crystal & space group & theory & electronic DOS in a window of about ±0.2 eV centered on the Fermi energy [states/eV per atom] & spin polarization near the Fermi level [%] & max. atomic spin moment ms [Bohr magnetons] \\
\hline
U3Ru2NiAl3 & P-62m & PBEsol & 1.812 & 56.92 & 1.324 \\